Calculated properties

compound  symmetry  case  method  remark  surface energy σ [J m⁻²]
K<sub>2</sub>S<sub>2</sub>O<sub>5</sub> (010)  P2<sub>1</sub>/m  6.1 Å film  SevenNet-l3i5 (machine-learned potential)  -  0.27
C40 NbSi<sub>2</sub> (11-20)  -  8.7 Å film  r²SCAN  -  2.09
ordered In<sub>0.6</sub>Al<sub>0.4</sub>P (100)  C2  9.0 Å film  MS0  doubtful: it includes the strain energy of another functional's geometry  1.60
Ga<sub>2</sub>AgPt<sub>2</sub> (101)  P4/mbm  10.5 Å film  HSE06  doubtful: it includes the strain energy of another functional's geometry  1.37
ordered Sc<sub>0.5</sub>Ga<sub>0.5</sub>N (010)  C2/m  7.7 Å film  PBEsol  doubtful: the cell's symmetry or starting geometry may have kept it from a lower structure  2.50
SrO<sub>2</sub> (001)  Immm  9.7 Å film  HSE06  -  0.66
Zr<sub>6</sub>C<sub>5</sub> (110)  C2/m  4.7 Å film  r²SCAN  -  2.61
Sn<sub>3</sub>PdLa<sub>3</sub>Ge<sub>2</sub> (10-10)  P-62m  19.8 Å film  r2SCAN+SOC  doubtful: it includes the strain energy of another functional's geometry  0.59
PdSc (001)  Cmcm  8.9 Å film  r2SCAN+D3(BJ)-ATM  -  1.73
ordered RbAuSe<sub>0.5</sub>Te<sub>0.5</sub> (010)  Amm2  7.0 Å film  SG4  doubtful: it includes the strain energy of another functional's geometry  0.12
DyAsO<sub>4</sub> (110)  I4<sub>1</sub>/amd  5.0 Å film  PBEsol  -  0.80
L12 Cu<sub>3</sub>Pt (111)  -  10.6 Å film  PBEsol  -  1.74
TiHf<sub>2</sub>N<sub>3</sub> (100)  P2<sub>1</sub>/m  16.2 Å film  r2SCAN+SOC  doubtful: it includes the strain energy of another functional's geometry  2.62
Fe5Pd7  C2/m  (100) surface, 13.2 Å film  r²SCAN  -  2.17
NiSrSi<sub>2</sub> (11-20)  R3m  7.8 Å film  PET-OMat-S (machine-learned potential)  -  0.79
GaCo<sub>4</sub>Se<sub>8</sub> (001)  F-43m  5.0 Å film  HSEsol  doubtful: it includes the strain energy of another functional's geometry  0.72